compound, symmetry, system, functional, theoretical energy gap [eV], measured
Cr2O3, Immm, spins up-up-down, DFT-PBEsol, 0.45, Cr2O3 (R-3c): band gap 3.4 eV
Ta₄ZrTe₁₀, R3m, -, rVV10, 0.00, -
BaPbAl₄O₈, Pm, -, DFT-HSE06, 5.61, -
LiGaCl₄, I4̄, 2 GPa, TASK, 6.51, -
CsRhS₂, R3m, -, DFT-HSE06, 2.23, -
ordered Cd₀.₅Mg₀.₅S₀.₅Se₀.₅, Pmm2, -, TM, 1.70, -
C₁₄H₆Mn₂O₆, P1̄, 6 GPa, HSE06+D3, 3.96, -
Li₂HgGeS₂Se₂, Fmm2, "(001)-plane biaxial strain: +2%, cell clamped out of plane", DFT-PBEsol, 1.00, -
Lu₂S₂Te, P3̄m1, -, DFT-HSE06, 2.24, -
ordered AuAl₀.₅Ga₀.₅Se₂, I222, with the lattice vectors of Au₂AlGaS₄, r2SCAN+D3(BJ), 0.64, -
MnAlB, C2/m, "biaxial ε∥ = +1.2%, (001) plane", HISS, 0.96, -
Pb₄HgSe₂Te₃, I4mm, -, DFT-HSE06, 0.00, -
Cu₂NiSn, P4/mmm, uniaxial strain ∥ [110]: -3%, rev-vdW-DF2, 0.00, -
Hf4CO, Cmmm, -, DFT-r2SCAN, 0.00, -
ScPtSi, I4₁md, -, LDA+U+SOC, 0.00, -
CoNiAgCu, Pmm2, "+1% uniaxial strain along [001], other dimensions held", DFT-PBEsol, 0.00, -
HfFe₆Ir, P4/mmm, with the lattice vectors of VFe₆Ir, DFT-r2SCAN, 0.00, -
CI₄, I4̄2m, uniaxial strain ∥ [110]: -1.6%, B3LYP, 2.42, -
SnGe₂Te₃, P2₁/m, -, DFT-HSE06, 0.19, -
CuBSSe, Cc, 8 GPa, DFT-HSE06, 2.19, -
S, Pm3̄m, -, HISS, 0.00, S (Fddd): band gap 2.5 eV
ordered YIn₀.₅Ga₀.₅CO, P3m1, -, DD-r2SCANH, 2.44, -
Co₄InSn₂Sb, I4/mmm, with the lattice vectors of Ag₄InSn₂Sb, DFT-HSE06, 0.00, -
Ra₂LaOsO₆, Fm3̄m, "biaxial ε∥ = +1%, (001) plane", DFT-HSE06, 1.88, -